When CH3OH adsorbed on Rh(111) precovered with 9.9 F per nm² (1.01 nm² cell) is calculated with rev-vdW-DF2 (remark: this method missed its lab check on clean surfaces), the surface binding energy of the adsorbate, Eb (negative if bound) is -1.60 eV and the change in adsorption energy relative to the clean surface (positive = weaker binding) is -0.94 eV.
We ran r²SCAN+rVV10//rev-vdW-DF2 on HCOOH adsorbed on Mo(321) precovered with 2.4 (Cp) per nm² (1.67 nm² cell) (remark: the same calculation in rev-vdW-DF2 missed its lab check on clean surfaces; the layer has a lower arrangement that the search missed) and found that its surface binding energy of the adsorbate, Eb (negative if bound) is -1.95 eV.
We ran r²SCAN+rVV10//rev-vdW-DF2 on Ru(acac)3 adsorbed on Ru(0001) precovered with 5.7 NH per nm² (1.59 nm² cell, acac: acetylacetonate) (remark: the same calculation in rev-vdW-DF2 missed its lab check on clean surfaces) and found that its surface binding energy of the adsorbate, Eb (negative if bound) is -2.70 eV and its change in adsorption energy relative to the clean surface (positive = weaker binding) is 1.10 eV.